Calculated properties

Within r2SCAN+rVV10, amorphous Hf0.59Si0.23Y0.18O1.296N0.409 (remark: a learned potential made the glass) is found to have a harmonic phonon specific heat at 100 K of 0.132 J/(g K), a harmonic phonon specific heat at 150 K of 0.196 J/(g K), a harmonic phonon specific heat at 200 K of 0.247 J/(g K), a harmonic phonon specific heat at 250 K of 0.286 J/(g K), a harmonic phonon specific heat at 300 K of 0.316 J/(g K) and a harmonic phonon specific heat at 400 K of 0.357 J/(g K). Within r2SCAN+rVV10, amorphous 24.8Nb2O5–17Ta2O5–22.7TiO2–35.5TeO2 (mol%) (remark: a learned potential made the glass) is found to have a harmonic phonon specific heat at 100 K of 0.173 J/(g K), a harmonic phonon specific heat at 150 K of 0.255 J/(g K), a harmonic phonon specific heat at 200 K of 0.319 J/(g K), a harmonic phonon specific heat at 250 K of 0.367 J/(g K), a harmonic phonon specific heat at 300 K of 0.402 J/(g K) and a harmonic phonon specific heat at 400 K of 0.449 J/(g K). Within r2SCAN+rVV10, amorphous B53N26Si21 (2.115 g/cc) (remark: a learned potential made the glass) is found to have a harmonic phonon specific heat at 500 K of 1.24 J/(g K) and a harmonic phonon specific heat at 600 K of 1.33 J/(g K). amorphous B71N29 (2.458 g/cc) was studied in r2SCAN+rVV10 (remark: a learned potential made the glass), where its harmonic phonon specific heat at 500 K equals 1.48 J/(g K) and its harmonic phonon specific heat at 600 K equals 1.63 J/(g K). Within r2SCAN+rVV10, amorphous Ge30Se48Te22 (remark: a learned potential made the glass) is found to have a harmonic phonon specific heat at 500 K of 0.279 J/(g K) and a harmonic phonon specific heat at 600 K of 0.280 J/(g K). amorphous Mo52Ta26Si22 was studied in r2SCAN (remark: a learned potential made the glass), where its harmonic phonon specific heat at 100 K equals 0.140 J/(g K), its harmonic phonon specific heat at 150 K equals 0.180 J/(g K), its harmonic phonon specific heat at 200 K equals 0.202 J/(g K), its harmonic phonon specific heat at 250 K equals 0.214 J/(g K), its harmonic phonon specific heat at 300 K equals 0.222 J/(g K) and its harmonic phonon specific heat at 400 K equals 0.230 J/(g K). Within r2SCAN, amorphous W72Ti28 (remark: a learned potential made the glass; some cells are partly ordered) is found to have a harmonic phonon specific heat at 100 K of 0.113 J/(g K), a harmonic phonon specific heat at 150 K of 0.140 J/(g K), a harmonic phonon specific heat at 200 K of 0.152 J/(g K), a harmonic phonon specific heat at 250 K of 0.158 J/(g K), a harmonic phonon specific heat at 300 K of 0.162 J/(g K) and a harmonic phonon specific heat at 400 K of 0.166 J/(g K). amorphous Si0.89La0.11O0.514N0.954 was studied in r2SCAN+rVV10 (remark: a learned potential made the glass), where its harmonic phonon specific heat at 100 K equals 0.175 J/(g K), its harmonic phonon specific heat at 150 K equals 0.298 J/(g K), its harmonic phonon specific heat at 200 K equals 0.408 J/(g K), its harmonic phonon specific heat at 250 K equals 0.504 J/(g K), its harmonic phonon specific heat at 300 K equals 0.584 J/(g K) and its harmonic phonon specific heat at 400 K equals 0.703 J/(g K). amorphous Fe41Co38P21 was studied in r2SCAN (remark: a learned potential made the glass), where its harmonic phonon specific heat at 100 K equals 0.245 J/(g K), its harmonic phonon specific heat at 150 K equals 0.337 J/(g K), its harmonic phonon specific heat at 200 K equals 0.388 J/(g K), its harmonic phonon specific heat at 250 K equals 0.417 J/(g K), its harmonic phonon specific heat at 300 K equals 0.435 J/(g K) and its harmonic phonon specific heat at 400 K equals 0.455 J/(g K). amorphous Co79B21 was studied in r2SCAN (remark: a learned potential made the glass), where its harmonic phonon specific heat at 100 K equals 0.224 J/(g K), its harmonic phonon specific heat at 150 K equals 0.319 J/(g K), its harmonic phonon specific heat at 200 K equals 0.378 J/(g K), its harmonic phonon specific heat at 250 K equals 0.414 J/(g K), its harmonic phonon specific heat at 300 K equals 0.438 J/(g K) and its harmonic phonon specific heat at 400 K equals 0.467 J/(g K). amorphous 26Al2O3–18.7P2O5–37.4SiO2–17.9B2O3 (mol%) was studied in r2SCAN+rVV10 (remark: a learned potential made the glass), where its harmonic phonon specific heat at 500 K equals 1.01 J/(g K) and its harmonic phonon specific heat at 600 K equals 1.08 J/(g K). Within r2SCAN+rVV10, amorphous 43.7Al2O3–41.3SiO2–15.1P2O5 (mol%) (remark: a learned potential made the glass) is found to have a harmonic phonon specific heat at 100 K of 0.253 J/(g K), a harmonic phonon specific heat at 150 K of 0.413 J/(g K), a harmonic phonon specific heat at 200 K of 0.549 J/(g K), a harmonic phonon specific heat at 250 K of 0.663 J/(g K), a harmonic phonon specific heat at 300 K of 0.756 J/(g K) and a harmonic phonon specific heat at 400 K of 0.893 J/(g K). Within r2SCAN+rVV10, amorphous 69SnO2–31ZnO (mol%) (remark: a learned potential made the glass) is found to have a harmonic phonon specific heat at 500 K of 0.466 J/(g K) and a harmonic phonon specific heat at 600 K of 0.481 J/(g K). Within r2SCAN+rVV10, amorphous 78.5SiO2–10.5La2O3–11SrO (mol%) (remark: a learned potential made the glass) is found to have a harmonic phonon specific heat at 100 K of 0.225 J/(g K), a harmonic phonon specific heat at 150 K of 0.332 J/(g K), a harmonic phonon specific heat at 200 K of 0.417 J/(g K), a harmonic phonon specific heat at 250 K of 0.486 J/(g K), a harmonic phonon specific heat at 300 K of 0.543 J/(g K) and a harmonic phonon specific heat at 400 K of 0.627 J/(g K). Within r2SCAN, amorphous Co79Ta11Fe10 (remark: a learned potential made the glass; some cells are partly ordered) is found to have a harmonic phonon specific heat at 100 K of 0.198 J/(g K), a harmonic phonon specific heat at 150 K of 0.262 J/(g K), a harmonic phonon specific heat at 200 K of 0.294 J/(g K), a harmonic phonon specific heat at 250 K of 0.311 J/(g K), a harmonic phonon specific heat at 300 K of 0.321 J/(g K) and a harmonic phonon specific heat at 400 K of 0.332 J/(g K). Within r2SCAN+rVV10, amorphous Sb46Ge13Se41 (remark: a learned potential made the glass) is found to have a harmonic phonon specific heat at 100 K of 0.194 J/(g K), a harmonic phonon specific heat at 150 K of 0.223 J/(g K), a harmonic phonon specific heat at 200 K of 0.235 J/(g K), a harmonic phonon specific heat at 250 K of 0.242 J/(g K), a harmonic phonon specific heat at 300 K of 0.246 J/(g K) and a harmonic phonon specific heat at 400 K of 0.250 J/(g K). Within r2SCAN, amorphous Ni44Au31B18P7 (remark: a learned potential made the glass) is found to have a harmonic phonon specific heat at 500 K of 0.261 J/(g K) and a harmonic phonon specific heat at 600 K of 0.265 J/(g K). Within r2SCAN+rVV10, amorphous Si39Al36B25 oxide (remark: a learned potential made the glass; the cells have voids) is found to have a harmonic phonon specific heat at 500 K of 1.04 J/(g K) and a harmonic phonon specific heat at 600 K of 1.11 J/(g K). amorphous Ge38In9Se53 was studied in r2SCAN+rVV10 (remark: a learned potential made the glass), where its harmonic phonon specific heat at 500 K equals 0.307 J/(g K) and its harmonic phonon specific heat at 600 K equals 0.309 J/(g K). amorphous Ge13S49Se27Te11 was studied in r2SCAN+rVV10 (remark: a learned potential made the glass), where its harmonic phonon specific heat at 500 K equals 0.398 J/(g K) and its harmonic phonon specific heat at 600 K equals 0.402 J/(g K). amorphous Co56B35Si9 was studied in r2SCAN (remark: a learned potential made the glass), where its harmonic phonon specific heat at 500 K equals 0.581 J/(g K) and its harmonic phonon specific heat at 600 K equals 0.597 J/(g K). amorphous 70La2O3–30Ta2O5 (mol%) was studied in r2SCAN+rVV10 (remark: a learned potential made the glass), where its harmonic phonon specific heat at 100 K equals 0.153 J/(g K), its harmonic phonon specific heat at 150 K equals 0.216 J/(g K), its harmonic phonon specific heat at 200 K equals 0.260 J/(g K), its harmonic phonon specific heat at 250 K equals 0.291 J/(g K), its harmonic phonon specific heat at 300 K equals 0.313 J/(g K) and its harmonic phonon specific heat at 400 K equals 0.340 J/(g K). amorphous 41ZrO2–37HfO2–22GeO2 (mol%) was studied in r2SCAN+rVV10 (remark: a learned potential made the glass), where its harmonic phonon specific heat at 500 K equals 0.438 J/(g K) and its harmonic phonon specific heat at 600 K equals 0.453 J/(g K). amorphous Hf0.57La0.43O0.911N0.583 was studied in r2SCAN+rVV10 (remark: a learned potential made the glass), where its harmonic phonon specific heat at 500 K equals 0.308 J/(g K) and its harmonic phonon specific heat at 600 K equals 0.317 J/(g K).